Calculated properties

We ran harmonic transition-state theory on r2SCAN+rVV10//rev-vdW-DF2 on the reaction Rh(Me-amd)(CO)2* → Rh(Me-amd)(CO)* + CO* on Rh(111) precovered with 23.5 B per nm² (1.57 nm² cell, Me-amd: N,N'-dimethylacetamidinate) (remark: the same calculation in rev-vdW-DF2 missed its lab check on clean surfaces' barriers; the surface itself rearranges; an adsorbed state may be short-lived; the layer has a lower arrangement that the search missed; the search may have missed a lower arrangement of the layer; the slab's lower magnetic state isn't used; may be too fast, as any rise to the separated fragments isn't counted) and found that its decadic logarithm of the forward rate coefficient in s⁻¹ at 200 °C is 2.2, its decadic logarithm of the forward rate coefficient in s⁻¹ at 300 °C is 4.7 and its decadic logarithm of the forward rate coefficient in s⁻¹ at 400 °C is 6.5.

We ran r²SCAN on Ca_{Y}-V_{O} in cubic yttrium oxide in Ia-3 (charge +1, on the Y site with 6 O at 2.28 Å, atom: Y with 5 O at 2.16 to 2.28 Å, 2.5 Å from the defect) and found that its net Bader charge on Y in the ground state is 2.13 e and its change in Y Bader charge relative to the perfect crystal is -0.07 e.

When the etch step CF4(g) → CF2 (on 1 O) + 2 F (each on 1 Al), with the surface's O-Al formed, and O-Al parted (CF4 breaking its C-F bond) on unmodified α-Al2O3(0001) surface (surface area of 1.37 nm² per cell) is calculated with rev-vdW-DF2//r2SCAN+rVV10 (remark: not checked against measurements), the energy barrier from the adsorbed state is 1.61 eV, the E_TS relative to the separated reactants is 1.30 eV, the reverse barrier is 3.73 eV and the effective activation energy E_a,eff (largest uphill climb from any state to a later one) is 1.61 eV.

We ran LAK ΔSCF on r2SCAN geometries on a Ga atom (neighbours O at 1.83, 1.85, 1.87 and 1.88 Å; nearest metal Ga at 2.87 Å; 3.97 Å from the defect) at interstitial H (charge +1; as a hydroxyl; nearest metals Ga at 2.3 Å, Ga at 2.4 Å, Ga at 2.6 Å, Zn at 2.6 Å and Zn at 3.0 Å) in amorphous Ga-Zn-O with Ga:Zn = 2:1 (remark: not checked against measurements; a learned potential made the glass; without the cell's charged background, about 0.2 eV higher per unit of positive charge) and found that its ΔBE(Ga 2p) relative to the Ga mean in the defect-free film is 0.09 eV.

When an O atom (bonded to 2 Ga and 1 Zn; 3.83 Å from the defect) at interstitial H (charge +1; as a hydroxyl; nearest metals Ga at 2.4 Å, Zn at 2.5 Å, Zn at 2.5 Å, Zn at 2.7 Å and Zn at 2.7 Å) in amorphous Ga-Zn oxide (Ga:Zn = 1:2) is calculated with r²SCAN (remark: not checked against measurements; a learned potential made the glass; includes a lasting rearrangement of the glass; without the cell's charged background, about 0.2 eV higher per unit of positive charge; with the core hole its sign may differ), the initial-state ΔBE(O 1s) vs. the O mean in the defect-free film is 0.26 eV and the defect-induced initial-state shift in the O 1s binding energy of the same atom is 0.11 eV.

When an In atom (bonded to 6 O; 3.61 Å from the defect) at interstitial H (charge -1; as H on metal; nearest metals Ga at 1.8 Å, In at 1.9 Å, In at 3.0 Å, In at 3.6 Å and In at 3.7 Å) in amorphous In-Ga-O with In:Ga = 1:1 is calculated with r²SCAN (remark: such values missed their lab check, which had only other elements; a learned potential made the glass; usually not the lowest form at this charge; includes a lasting rearrangement of the glass), the C_Q (e²qQ/h) of ¹¹⁵In is 242 MHz and the electric-field-gradient (EFG) asymmetry η is 0.45.

When the gas-phase dissociative electron attachment e⁻ + ZrCl2(NEtMe) → ZrCl(NEtMe) + Cl⁻ is calculated with CCSD(T)//ωB97X-D3(BJ) (remark: not checked against measurements; a ground state's spin is unsure), the E_th (thermochemical, 0 K) is 1.93 eV.

We ran PBEsol on HSE06 geometries on the Cu_{Si} defect in 3C-silicon carbide in F-43m (3C polytype, charge 0, spin 3/2, about Td symmetry, nucleus: Cu with 4 C at 2.01 Å, part of the defect and with the most spin) (remark: transition-metal guests' couplings missed their lab check; much of the isotropic part may be the PAW potential's error; the orbital term is left out, and may be large) and found that its isotropic ⁶³Cu HFCC is -69.2 MHz.